DFT results

According to PBEsol, SnCoGe in F-43m has a mean density of states in a window of roughly ±0.4 eV centred on E_F of 0.590 states/eV per atom.
According to r²SCAN, a neutral missing As atom (VAs) (next to 4 In) in In4GaAs5 in I-4 (calculated in a cell of 40 atoms) has an average nearest-neighbor outward relaxation at the defect site of -0.307 Å and a maximum host-atom displacement Δr_max of 0.308 Å.
At the vdW-DF2 level, Fe2CoNi in Pmmm (remark: doubtful: it includes the strain energy of another functional's geometry) shows an enthalpy of formation of 0.09 eV per atom.
At the HSE06 level, SrPtCuZn in R3m (remark: doubtful) shows a mean density of states in a window of roughly ±0.4 eV centred on E_F of 0.304 states/eV per atom.
According to PBEsol, MgGaAlSe2Te2 in P1 has a computed widest band gap in the vicinity of the Fermi level of 1.691 eV and a computed energy gap between occupied and unoccupied states of 1.691 eV.
According to MACE-MPA-0 (machine-learned potential), BaCo2Si2 in I4/mmm has an enthalpy of formation of -0.48 eV per atom.
According to PBEsol, a neutral Pt vacancy in Zr2VPt in P4/mmm (32-atom cell) has a mean density of states in a window of roughly ±0.4 eV centred on E_F of 1.086 states/eV per atom, a DOS spin polarization near E_F of 2.95 %, a net spin magnetic moment per cell of 0.290 Bohr magnetons and a maximum local spin moment of 1.113 Bohr magnetons.
At the r²SCAN level, Nb substituting for Ta (NbTa) in Zr2TaWC4 in P2/m (substitution level 1/4) shows a mean density of states in a window of roughly ±0.4 eV centred on E_F of 0.292 states/eV per atom.
At the r2SCAN+SOC level, the (010) face of GaAl2P2Sb in Cm (t_film = 6.0 Å) shows an IP of 5.53 eV.
According to vdW-DF-cx, S substituting for Se (SSe) (site 2 of 2) in Sc4BiAsSe2 in P2/m (substitution level 1/8) has a mean density of states in a window of roughly ±0.4 eV centred on E_F of 0.451 states/eV per atom.
According to SG4, Zr2NbCo4Ge4 in Imm2 (remark: doubtful: it includes the strain energy of another functional's geometry) has a formation energy referenced to the Immm phases of Nb3Co4Ge4 and Zr3Co4Ge4 of -10.91 meV atom⁻¹.
According to PET-OMat-S (machine-learned potential), Hf4Fe4Ir2Rh2Al3In in Fmm2 has a bulk modulus B_0 of 183 GPa.
According to PBEsol, Co2NiAg in P4mm has a mean density of states in a window of roughly ±0.2 eV centred on E_F of 0.994 states/eV per atom, an average electron speed at the Fermi level of 2.980 10⁵ m/s, a DOS spin polarization near E_F of -66.02 %, a Voigt–Reuss–Hill shear modulus of 76.60 GPa, a Hill-averaged Young's modulus of 202.1 GPa and an elastic stiffness coefficient c11 of 314.2 GPa.
At the r²SCAN level, the (100) face of SrZnBiSb in I4/mmm (t_film = 9.0 Å) shows a surface energy σ of 0.47 J/m².
According to PET-OMAD-S (machine-learned potential), the neutral H interstitial (H_i) in Zr4GeP2 in P21/m (28-atom cell, chemical potentials of the pure elements) has a ΔE_f of -1.01 eV.
At the r²SCAN level, Nb substituting for Hf (NbHf) in Hf2TiGeO8 in P2/m (substitution level 1/4) shows an a of 4.671 Å, a lattice parameter b of 3.060 Å, a unit-cell edge length c of 9.351 Å, a ⟨d⟩ from the doped site to its 6 NNs of 2.026 Å and a change in average atomic volume of -0.643 %.
According to PBEsol, CuBiO3 in Pnma has an elastic-constant Debye temperature T_D of 297.8 K.
According to r²SCAN, the (11-20) surface of Ta2Nb2C3 in R-3m (7.8 Å film) has a mean density of states in a window of roughly ±0.2 eV centred on E_F of 0.508 states/eV per atom.
At the r²SCAN level, a neutral S vacancy (site 2 of 4) in Sc5S7 in C2/m (36-atom cell) shows an average nearest-neighbor outward relaxation at the defect site of 0.048 Å and a maximum host-atom displacement Δr_max of 0.131 Å.
According to r²SCAN, Hf4TaNb3N8 in Pm has a mean density of states in a window of roughly ±0.4 eV centred on E_F of 0.249 states/eV per atom.
According to PET-OMat-S (machine-learned potential), Nb substituting for Ti in HfTiB4 in I-4m2 (1 in 9) has a substitution energy of 0.57 eV.
According to r²SCAN, the (110) face of Fe3Pt2Ni in P4/mmm (t_film = 3.7 Å) has an electron work function of 4.86 eV.
At the PBEsol level, a thin (11-20)-oriented layer of TiV2C2 (thickness t ≈ 7 Å (ordered-cell indices), Mo substitution at the outermost Ti sites) shows a magnetization M of 0.08 μB per atom.
At the r²SCAN level, Ca5Bi2O2 in P4/mmm shows a computed band gap of 1.03 eV.
According to PBEsol, K substituting for Sr in antiperovskite Sr3SnO in Pm-3m (1 in 21) has a computed energy gap between occupied and unoccupied states of 0.000 eV.
According to HSE06, Ag substituting for Cu (AgCu) in Hf4RhCu in P4/mmm (substitution level 1/4) has a mean density of states in a window of roughly ±0.4 eV centred on E_F of 0.465 states/eV per atom.
At the r²SCAN level, a neutral missing In atom (VIn) in In2Al5Sb7 in I-4m2 (calculated in a cell of 28 atoms) shows an average nearest-neighbor outward relaxation at the defect site of -0.234 Å and a maximum host-atom displacement Δr_max of 0.237 Å.
According to HSE06, GaAl4BP6 in P1 has a computed widest band gap in the vicinity of the Fermi level of 1.822 eV and a computed energy gap between occupied and unoccupied states of 1.822 eV.
At the PBEsol level, Hg substituting for Al (HgAl) in manganese aluminum in P4/mmm (substitution level 1/16) shows a substitution energy of 1.65 eV.
According to LDA, YAgS2 in C2/m (remark: doubtful: it includes the strain energy of another functional's geometry) has an enthalpy of formation of -1.41 eV per atom.
At the PBEsol level, a neutral missing Nb atom (VNb) in NbAuAl in P63/mmc (calculated in a cell of 36 atoms) shows a mean density of states in a window of roughly ±0.4 eV centred on E_F of 0.694 states/eV per atom.
At the r²SCAN level, the (100) face of Mn3Fe4 in I4mm (t_film = 3.7 Å) shows a magnetization M of 3.21 μB per atom.